Calculated properties

According to r2SCAN+U and HSE06, orthorhombic Y2MoO5 (space group Pnma, orthorhombic) has a static k value of 16.9.

At the DFT-r2SCAN level, MgAl2(PO4)2(OH)2·8H2O (space group P-1) shows a static k value of 5.5.

At the DFT-r2SCAN level, tetragonal Ti2Pt2InSb (space group I-42d, tetragonal) shows a static k value of 24.9.

At the r2SCAN and r2SCAN+rVV10 level, monoclinic Ge2SiSe6 (space group C2/c, monoclinic) shows a static k value of 9.7.

According to r2SCAN and r2SCAN+rVV10, W2MoS6 (space group P-6m2) has a static k value of 10.5.

At the DFT-r2SCAN level, Cs2CdP2O7 (space group Pnma) shows a static k value of 6.5.

According to DFT-r2SCAN, spinel tritin tetranitride has a static k value of 15.4.

According to DFT-r2SCAN, Ba4SrF10 (space group I4/m) has a static k value of 7.6.